Crystal  System  Theory  Remark  Result
amorphous Si3N4 with 4.3 NH2 and 4.3 NH per nm²  reaction N-H* + HfCp2Me2 → N-Hf(C5H5)2Me* + CH4 (HfCp2Me2 = bis(cyclopentadienyl)dimethylhafnium) at a full inhibitor layer of butanal (bound by butanal → C4H8O*; 0.9 per nm²), 1.16 nm² cell, gas at 10 Pa  transition-state theory on rev-vdW-DF2//r²SCAN+rVV10  not checked against measurements; its edge-sharing tetrahedra may be unusually reactive; one patch of a glass that a learned potential made; the slab has a lower form; with estimated vibrations  activation energy for reaction out of the adsorbed state from the Arrhenius equation at 250 °C 0.83 eV; decadic logarithm of the rate coefficient in s⁻¹ for reaction out of the adsorbed state at 250 °C 2.9; decadic logarithm of the reverse reaction rate constant, k in s⁻¹, at 250 °C -6.4; log10 of the reaction probability at 250 °C -8.6
gas-phase SnH(NH2)3 fragmentation yielding SnH(NH2)2 and NH2  -  r²SCAN-D4//ωB97X-D3(BJ)  not checked against measurements  BDE at 0 K 2.85 eV